DFT results

rSCAN predicts that CeInRh (P-62m) has a density of states within about 0.2 eV of the Fermi level of 1.373 states/eV per atom.

PET-OMat-S (machine-learned potential) gives Ag3Ba3Cd2Ge6In (F222) a shear modulus (Hill average) of 26.02 GPa, a Young's modulus (Hill average) of 66.15 GPa, a Poisson's ratio (Hill average) of 0.271, a longitudinal speed of sound in a polycrystal of 3.510 km/s, a transverse speed of sound in a polycrystal of 1.967 km/s and an elastic Debye temperature of 223.3 K.

HSE06+D3(BJ) predicts that 2H-TaS2 (P63/mmc) has a density of states within about 0.2 eV of the Fermi level of 0.611 states/eV per atom and an energy relative to the P42/mnm structure of -199.4 meV/atom.

LDA predicts that C6H3F3 (C2/c) (pressure: 3 GPa) has a mean electron effective mass of 2.78 m_e.

PBEsol predicts that Cu2LaNi2Ti (P-3m1) has a formation energy of -0.2 eV/atom.

rVV10 predicts that face-centered cubic Rn (starting from the R-3m structure) has an energy relative to the fcc structure of 0.02 meV/atom and a Poisson's ratio (Hill average) of 0.290.

PET-MAD-S 1.6 (machine-learned potential) gives Br5ClGeRb2 (I4mm) (+2.4% (001) biaxial strain) a volume of 32 Å³/atom.

GW (G₀W₀@PBE) gives MnSi (manganese monosilicide) (Pm-3m) a density of states within about 0.2 eV of the Fermi level of 0.881 states/eV per atom and a mean Fermi velocity of 3.906 10⁵ m/s.

WC gives HfMo2N2Ti (Pm) (remark: doubtful: it includes the strain energy of another functional's geometry) a formation energy of -1.0 eV/atom.

HSE12s predicts that Al3Rh2 (P-3m1) has a calculated band gap of 0.0 eV.

r2SCAN predicts that NiSi2P3 (Cm) (Imm2 order) has a lattice constant a of 6.338 Å, a lattice constant b of 11.07 Å, a lattice constant c of 3.508 Å, a density of 3.366 g/cm³ and a mean distance to the nearest neighbour of 2.206 Å.

r²SCAN+rVV10 gives PtS3Se5Sn3 (P3m1) a formation energy of -0.5 eV/atom.

vdW-DF3-opt2 gives CsS2Sc (P63/mmc) (pressure: 1 GPa) a volume of 25 Å³/atom.

MACE-MPA-0 (machine-learned potential) gives Fe5Hg (Cmmm) a volume of 13 Å³/atom.

PET-OMat-S (machine-learned potential) gives LiNaS2Zn (P3m1) (+0.75% (0001) biaxial strain) an energy relative to the unstrained cell of 0.704 meV/atom and a mean in-plane stress, positive in tension of 0.793 GPa.

r²SCAN+D3(BJ) predicts that Nb3S4Se4Ti (P3m1) (pressure: 4.5 GPa) has a calculated band gap of 0.0 eV.

HSE06 predicts that Pb3S4Sn (C2/m) (C2/m ordering, 46% unlike pairs) has an energy relative to the C2/m order with 42% unlike pairs of 0.223 meV/atom.

r²SCAN+D3(BJ) gives HfTi2Te6 (P-31m) (P-31m order with 33% unlike pairs) a volume of 28 Å³/atom.

DD-r²SCANH gives Al4GaN5 (I4/m) (-1.5% uniaxial deformation along [100]) a calculated band gap of 5.5 eV.

AM05 predicts that hcp aluminum (pressure: 5 GPa) (remark: doubtful: it includes the strain energy of another functional's geometry) has an enthalpy relative to the bcc structure of -74.52 meV/atom.

HSE06 predicts that Fe2Ga (P-3m1) has a calculated band gap of 0.0 eV.

PBEsol gives Au2InGaTe4 (I-42m) a shear modulus (Hill average) of 16.32 GPa, a Young's modulus (Hill average) of 44.34 GPa, an elastic constant C11 of 65.71 GPa, an elastic constant C12 of 45.35 GPa, an elastic constant C13 of 46.03 GPa and an elastic constant C33 of 64.23 GPa.

EAM (force field) predicts that Al2Mo2TaW3 (C2) (-1.5% (001) biaxial strain) has an energy relative to the unstrained cell of 11.39 meV/atom and a mean in-plane stress, positive in tension of -7.344 GPa.

HSE06+BSE gives Bi2KNbO6 (R3) a median energy of the optical transitions of 5.599 eV.